Computed values

According to HLE16, TlNaTeBr<sub>4</sub>Cl<sub>2</sub> (C2, monoclinic) (remark: doubtful) has a mean electron mass of 2.08 electron masses.
According to DFT-LDA, Rb<sub>3</sub>TeF (Pm-3m, cubic) (+3% biaxial strain in the (001) plane) has an energy relative to the unstrained cell of 8.655 meV/atom and a mean in-plane stress, positive in tension of 1.458 GPa.
According to r2SCAN+SOC, Y<sub>3</sub>GeTeSe (C2, monoclinic) has a density of states within about 0.4 eV of the Fermi level of 0.314 states/eV per atom and an energy of mixing from Y3GeTe2 and Y3GeSe2 in the Immm structure of 19.23 meV/atom.
According to r2SCAN meta-GGA, SnAs<sub>2</sub>O<sub>6</sub>F<sub>2</sub> (P-3m1, trigonal) has a theoretical smallest direct gap of 2.992 eV.
According to HSE06 hybrid DFT, Ga<sub>3</sub>AlN<sub>2</sub>Sb<sub>2</sub> (Cm, monoclinic) has a volume of 20.1 Å³ per atom.
According to GGA-PBEsol, Cd<sub>2</sub>SeTe (Pmm2, orthorhombic) has a volume of 31.0 Å³ per atom.
Measurements on GeO2 (rutile, P42/mnm) find a band gap of 4.68 eV. At the DFT-LDA level, GeO2 (C2221) shows a theoretical band gap of 3.40 eV.
At the SCAN level, Ga<sub>2</sub>In<sub>2</sub>AlN<sub>5</sub> (R-3m, rhombohedral) shows a theoretical smallest direct gap of 1.796 eV.